Calculations on an isolated V adatom on Cl-terminated Si(100)-(2×1) (one Cl per dimer atom) with r²SCAN+rVV10 (remark: this method missed its lab check on metal adatoms; a lower site may have been missed; one such structure, met by chance) yield an adsorption energy from the free atom, once it has entered or rearranged the surface of -3.660 eV.